{"compound": "Mg6Al2ScGaO12", "space_group": "Pm", "method": "PBEsol", "crystal density [g/cm3]": 3.420, "mean nearest-neighbour (NN) spacing [Å]": 1.946, "unit-cell edge length a [Å]": 5.588, "lattice constant b [Å]": 3.219, "lattice constant c [Å]": 13.80, "β (conventional cell) [deg]": 97.79}
{"compound": "Ba₂HFCl₂", "space_group": "P-4m2", "method": "PBE", "crystal density [g/cm3]": 4.222, "mean nearest-neighbour (NN) spacing [Å]": 2.868, "average nearest-neighbor distance around F (CN = 4) [Å]": 2.677, "average nearest-neighbor distance around H (CN = 4) [Å]": 2.677}
{"compound": "MnCs₂H₃F₃", "space_group": "Fmm2", "method": "PBEsol", "crystal density [g/cm3]": 3.715, "mean nearest-neighbour (NN) spacing [Å]": 1.989, "unit-cell edge length a [Å]": 8.436, "lattice constant b [Å]": 9.120, "lattice constant c [Å]": 8.850, "nearest-neighbor distance averaged over F atoms [Å]": 1.855}
{"compound": "Si₆GeC₅", "space_group": "Cm", "method": "PBEsol", "crystal density [g/cm3]": 3.428, "mean nearest-neighbour (NN) spacing [Å]": 1.832, "unit-cell edge length a [Å]": 5.650, "lattice constant b [Å]": 9.764, "lattice constant c [Å]": 5.638, "β (conventional cell) [deg]": 110.3}
{"compound": "Ga₄TlRb₃Se₄Te₄", "space_group": "C222", "method": "PBEsol", "crystal density [g/cm3]": 5.491, "mean nearest-neighbour (NN) spacing [Å]": 2.730, "unit-cell edge length a [Å]": 11.56, "lattice constant b [Å]": 12.10, "lattice constant c [Å]": 6.771, "average nearest-neighbor distance around Tl (CN = 10) [Å]": 3.504}
{"compound": "Ge₃SiC", "space_group": "Cm", "method": "LDA", "crystal density [g/cm3]": 5.051, "mean nearest-neighbour (NN) spacing [Å]": 2.055, "unit-cell edge length a [Å]": 18.82, "lattice constant b [Å]": 3.617, "lattice constant c [Å]": 5.172, "β (conventional cell) [deg]": 105.5}
{"compound": "ZnCdO₂", "space_group": "C222", "method": "PBE", "crystal density [g/cm3]": 6.036, "mean nearest-neighbour (NN) spacing [Å]": 2.064, "average nearest-neighbor distance around Cd (CN = 4) [Å]": 2.212}
{"compound": "InAlB₂N₄", "space_group": "Cm", "method": "r2SCAN", "crystal density [g/cm3]": 4.522, "mean nearest-neighbour (NN) spacing [Å]": 1.613, "unit-cell edge length a [Å]": 12.25, "lattice constant b [Å]": 2.734, "lattice constant c [Å]": 5.007, "β (conventional cell) [deg]": 106.0}